| Compound | Symmetry | Case | Method | Electron affinity χ [eV] |
|---|---|---|---|---|
| SSeZr(010) | Pnma | t$_{film}$ = 5.8 Å | TASK | 3.69 |